First-principles data

Within r²SCAN+rVV10, InAl2Sb3 in Amm2 is found to have a G of 24 GPa and a Young's modulus of 61 GPa.
Within optB86b-vdW, BaGa4 in I4/mmm is found to have a calculated bandgap of 0.0 eV.
The (100) surface of AlRe3O12 in Ia-3, no. 206 was studied in DFT-r2SCAN (remark: may be polar), where its γ_surf equals 0.4 J/m².
Nd2AlTiO5N in P2_1/m, no. 11 was studied in DFT-HSE06 (remark: 4f levels left out), where its calculated lowest direct bandgap equals 3.17 eV.
Li3CaHf12N16 in Im-3m, no. 229 was studied in DFT-r2SCAN, where its polarization-dependent reflectance difference (633 nm) equals 0 points, its imaginary part of the interband dielectric function averaged over 800–2500 nm equals 0.2, its volume-normalized absorption cross-section of a small spherical particle in water, averaged over λ = 700–1350 nm equals 34.1 μm² per μm³ and its volume-normalized absorption cross-section of a small spherical particle in water, averaged over λ = 400–700 nm equals 10.6 μm² per μm³.
Within r²SCAN+rVV10 with the gap of HSE06, with independent particles, ZnIn2SnN4 in I-4, no. 82 is found to have a film k at 193 nm of 1.04 and an optical constant n of the film at a wavelength of 193 nm of 2.49.
Within r²SCAN+U, Na2MgMnF6 in Pna2_1, no. 33 is found to have a net magnetization of 0.0 μ_B/atom.
Within DFT-r2SCAN, the (101) surface of ZrTaB4 in Immm, no. 71 is found to have a γ_surf of 2.7 J/m².
The (331) surface of TiTaRu2 in Fm-3m, no. 225 was studied in DFT-PBEsol, where its WF equals 4.2 eV.
Bi6TeO12 in R-3, no. 148 was studied in DFT-HSE06, where its calculated lowest direct bandgap equals 3.79 eV.
Within r²SCAN+rVV10, TlMg2SbO6 in R-3, no. 148 is found to have an average volume per atom of 12 Å³ per atom.
Within DFT-HSE06, Na2PdH4 in I4/mmm, no. 139 is found to have a calculated lowest direct bandgap of 3.47 eV.
Within r²SCAN+U+V (U and V by linear response), CsRb2VTe4 in Pnma, no. 62 (element: V) is found to have a r2SCAN+U+V max. site moment of 0.00 μB.
LiNbTe2 in P6_3/mmc, no. 194 was studied in DFT-r2SCAN, where its average volume per atom equals 23 Å³ per atom.
Within r²SCAN+U, Lu4HfMo3O14 in R-3, no. 148 is found to have a G of 94 GPa and a Young's modulus of 244 GPa.
Within DFT-r2SCAN, CsY4BiTe4 in R-3m, no. 166 is found to have a G of 25 GPa and a Young's modulus of 63 GPa.
zircon-type LuPO4 in I41/amd was studied in DFT-r2SCAN, where its ε(0) equals 9.
The (100) surface of Tl2Ag2TeS in P2_1/m, no. 11 was studied in r²SCAN+rVV10, where its γ_surf equals 0.4 J/m².
Within DFT-r2SCAN, NaSr6In2O6 in I4/mmm is found to have a bulk elastic modulus of 60 GPa.
Within r²SCAN, from the optical spectrum, Pt3Ga2Al4 in P-3m1, no. 164 is found to have an ωp,intra of 7.77 eV.
Within DFT-r2SCAN, the (101) surface of KBa3O2 in Pmmn is found to have a WF of 2.2 eV.
The (210) surface of NiIrSi in Pnma (no spin) was studied in DFT-r2SCAN, where its γ_surf equals 1.9 J/m².
Within r²SCAN+rVV10, the (001) surface of AgPb3 in P4/mmm, no. 123 is found to have a WF of 3.9 eV.
Within r²SCAN+D4, claudetite (As2O3) in P2_1/c, no. 14 is found to have an ε(0) of 7. In the lab, As2O3 (senarmontite type, Fd-3m) shows a static permittivity of 3.3.